Simulation summary

| Compound | Case | Method | Remark | Energy of the transition state less that on the clean surface, both relative to the gas [eV] |
|---|---|---|---|---|
| the reaction CC(O)O* → CO2* + C* on Ru(10-15) precovered with 14.8 O per nm² | 1.35 nm² cell | r2SCAN+rVV10//rev-vdW-DF2 | the same calculation in rev-vdW-DF2 missed its lab check on clean surfaces' barriers; the layer rearranges into a higher form than its reference, and a lower one may exist; the search may have missed a lower arrangement of the layer; it binds differently on the clean surface | 3.37 |
| the reaction (CH3)2NNH2* → N(CH3)2* + NH2* on Rh(111) precovered with 1.9 acac per nm² | 1.57 nm² cell, acac: acetylacetonate | r2SCAN+rVV10//rev-vdW-DF2 | the same calculation in rev-vdW-DF2 missed its lab check on clean surfaces' barriers; the slab's lower magnetic state isn't used; the clean surface's cell may differ in width | 0.16 |
| *HCOOH → *HCOO + *H on CO*-precovered Mo(321), 9.0 CO* nm⁻² | slab area 1.11 × 10⁻¹⁴ cm² per cell | rev-vdW-DF2 | this method missed its lab check on clean surfaces' barriers; the layer has a lower arrangement that the search missed; the search may have missed a lower arrangement of the layer | 0.65 |
| the reaction Ir(acac)3* → Ir(CH3C(O)CC(CH3)O)(acac)2* + H* on Ir(211) precovered with 4.4 Al per nm² | 1.82 nm² cell, acac: acetylacetonate | rev-vdW-DF2 | this method missed its lab check on clean surfaces' barriers; the clean surface was searched harder than the layer | -0.07 |